Simulation summary

MoReSe4, 2D sheet by rev-vdW-DF2 => work function 4.52 eV
niobium diselenide, 2D sheet, +0.5% uniaxial strain in its plane, at right angles to a shortest lattice vector by PBE => work function 5.54 eV
SnHgTeSe, 2D sheet, +0.75% uniaxial strain in its plane, at right angles to a shortest lattice vector by PBE (remark: doubtful) => work function 4.63 eV
HfVSe4, sheet by PBE (remark: doubtful) => work function 5.17 eV